compound; system; functional; remark; b(⁹¹Zr) (axial hf coupling, A∥ = a + 2b) [MHz]
baddeleyite (zirconium(IV) oxide); H interstitial, charge 0, spin 1/2, about C1 symmetry, nucleus: Zr with 7 O at 2.08 to 2.26 Å, 3.24 Å from the atom with the most spin; PBEsol on HSE06 geometries; "hardly checked against measurements for such a metal; this charge is never the stable one; the orbital term is left out, and may be large; the isotropic part lacks core polarization"; -5.61